Calculated properties

## W6PtRh in P4/mmm
MS0 results
theoretical band gap: 0.00 eV

## KAlSe2 in I-42d
HSE06 results
length of lattice vector a: 7.191 Å
cell length c: 8.993 Å
crystal density: 3.200 g cm⁻³
average nearest-neighbor distance ⟨dNN⟩: 2.612 Å
shortest K–X distance (X in the first shell): 3.266 Å
maximum first-shell bond length around potassium: 3.266 Å